Calculated properties

- Rh2WO6 (Pbcn, #60): Meep, on r2SCAN+U with the gap of HSE06 wire-grid extinction ratio at 365 nm 27.6 dB, wire-grid transmittance at 365 nm 66 %